r2SCAN+rVV10 gives Ag$_2$ZnSiS$_4$ in Pc a largest {hkl} Wulff area fraction of 38 %.